{"formula": "Al2Sr4Ge2AsP", "sg": "Pm", "xc": "AM05", "remark": "doubtful: it includes the strain energy of another functional's geometry", "formation energy from the elements [eV atom⁻¹]": -0.66}
{"formula": "W2SSeTe2", "sg": "P3m1", "case": "substitutional P on the S site, 1 out of 4", "xc": "LAK", "computed largest energy gap near the Fermi level [eV]": 0.217, "computed energy of the lowest unoccupied state relative to the highest occupied state [eV]": 0.000}